First-principles data

compound  symmetry  functional  result
ZrHfBr₄  Pm  r²SCAN+rVV10  mass density 6.67 g/cm3; crystal binding energy relative to isolated atoms 4.52 eV atom⁻¹
MnZrGeH  P4/nmm  r2SCAN  mass density 7.15 g/cm3; E_hull (compound itself excluded from the hull) -3 meV per atom; crystal binding energy relative to isolated atoms 4.33 eV atom⁻¹; density of states at the Fermi level 0.33 per eV per atom